Ti2SiAs3 (P-4m2), neutral As-on-Si antisite, 48-atom cell, from the pure elements by PBEsol -> energy of formation 0.46 eV
FeBiO4 (Cmmm), neutral Fe vacancy, 24-atom cell, from the pure elements by PBEsol -> energy of formation 5.32 eV
Ca$_2$MnWN$_4$ (Pmn2$_1$), neutral Ca$_\text{Mn}$, pure-element reservoirs, 32-atom supercell by r2SCAN -> energy of formation -1.64 eV
YB (Cmcm), neutral B vacancy, 36-atom cell, B-rich by HSE06 (remark: doubtful: it includes the strain energy of another functional's geometry) -> energy of formation 2.31 eV
ScAgZn$_2$ (F-43m), neutral Vac$_\text{Zn}$ (next to 4 Sc and 4 Zn), pure-element reservoirs, 32-atom supercell by PET-OMAD-S (machine-learned potential) -> energy of formation 0.93 eV
YZr$_2$Pt$_9$ (P4/mmm), neutral Vac$_\text{Pt}$ (site 3 of 4), pure-element reservoirs, 24-atom supercell by r2SCAN+SOC -> energy of formation 2.28 eV
W$_2$MoReS$_8$ (Imm2), neutral Re$_\text{W}$, pure-element reservoirs, 24-atom supercell by rVV10 -> energy of formation 1.62 eV
Pt$_5$InBi (P4/mmm), neutral Vac$_\text{Pt}$ (10-fold site), pure-element reservoirs, 28-atom supercell by r2SCAN -> energy of formation 0.65 eV
Cd$_3$Ga$_2$GeO$_8$ (Cm), neutral Vac$_\text{O}$ (site 7 of 8), pure-element reservoirs, 28-atom supercell by LDA (remark: doubtful: it includes the strain energy of another functional's geometry) -> energy of formation 5.14 eV
CaRh$_3$Sn$_2$ (P6mm), neutral Sn$_\text{Rh}$, pure-element reservoirs, 36-atom supercell by PBEsol (remark: doubtful) -> energy of formation 0.93 eV
Sc$_4$GaC$_2$Sb (P-6m2), neutral Vac$_\text{C}$, pure-element reservoirs, 32-atom supercell by r2SCAN -> energy of formation 2.00 eV
Hf$_2$Zn$_3$In (Fmmm), neutral Vac$_\text{Hf}$ (next to 2 Hf, 2 In and 10 Zn), pure-element reservoirs, 36-atom supercell by PBEsol -> energy of formation 2.28 eV
Ti3Nb2Al2 (R-3m), neutral Nb vacancy, 28-atom cell, from the pure elements by LAK (remark: doubtful: it includes the strain energy of another functional's geometry) -> energy of formation 1.70 eV
Au$_9$CuIn$_2$ (P4/mmm), neutral Vac$_\text{In}$, pure-element reservoirs, 24-atom supercell by HSE06 (remark: doubtful: it includes the strain energy of another functional's geometry) -> energy of formation 0.83 eV
In4GaAl3Sb8 (Fmm2), neutral In-on-Al antisite (site 1 of 2), 32-atom cell, from the pure elements by r2SCAN+D3(BJ) (remark: doubtful: it includes the strain energy of another functional's geometry) -> energy of formation -0.04 eV
CsKAgSb (P2$_1$/m), neutral Sb$_\text{i}$, pure-element reservoirs, 32-atom supercell by r2SCAN -> energy of formation 1.10 eV